sapphire (alumina), Si at the Al position (Si_Al), charge +1, atom: Al with 6 O at 1.83 to 2.00 Å, 2.6 Å from the defect
functional: r2SCAN meta-GGA
Bader charge of Al (ground state): 2.51 e
change in the Bader charge of Al (from the perfect crystal): 0.00 e